Simulation summary

With rVV10, we obtain for Pb₃SnSe₃Te [#6] a mean distance from the Pb site to its 3 nearest neighbours of 3.108 Å.
Calculations on PbSnSSe [#6] with rev-vdW-DF2 yield a mean distance from the Pb site to its 3 nearest neighbours of 2.864 Å.